{"compound": "tetragonal O6 Pb2 Ru1 Ta1", "space_group": "P4/mmm", "method": "rMS-RPBEl", "electronic density of states near the Fermi level (within about 0.2 eV) [states/eV per atom]": 0.228, "degree of spin polarisation around EF [%]": -87.42, "maximum local spin moment [μ_B]": 0.761}